compound  case  functional  zero-point vibrational energy [eV]
gaseous Sn(nBu)Cl3  name: butyltrichlorotin  ωB97X-D3(BJ)  3.460
gaseous Si(OtBu)⁺  singlet, cation of: (tert-butoxo)silicon  ωB97X-D3(BJ)  3.459